Calculated properties

compound  space group  functional  excess of the smallest direct bandgap over the fundamental bandgap at the DD-r2SCANH level [eV]
ClMg2P  I-42d  DD-r²SCANH  0.26
BiSbS2I2  Pmn21  DD-r²SCANH with spin-orbit coupling  0.10
Ba2Nb3O10Tl  P4/mmm  DD-r²SCANH with spin-orbit coupling  0.36
As2Na2Si  Ibam  DD-r²SCANH with spin-orbit coupling  0.31
BiInNa4O6  C2  DD-r²SCANH with spin-orbit coupling  0.10
CsNb3O10Pb2  P4/mmm  DD-r²SCANH with spin-orbit coupling  0.95
Cl2Li5N  R-3m  DD-r²SCANH  0.18
NiAs-type BaO  P63/mmc  DD-r²SCANH with spin-orbit coupling  0.00
KLaSe2  P63/mmc  DD-r²SCANH with spin-orbit coupling  0.33
BBe2F2O3Tl  R32  DD-r²SCANH with spin-orbit coupling  0.94
Ca6H2IN3  P-3m1  DD-r²SCANH with spin-orbit coupling  0.58
HfOCl2  Immm  DD-r²SCANH with spin-orbit coupling  0.11
K2O6TiW  R3m  DD-r²SCANH with spin-orbit coupling  0.00
NbMoO5(OH)  P21  DD-r²SCANH with spin-orbit coupling  0.00
Li2O4PbSi  I-42m  DD-r²SCANH with spin-orbit coupling  0.00
BaO6PbTi2  Amm2  DD-r²SCANH with spin-orbit coupling  0.23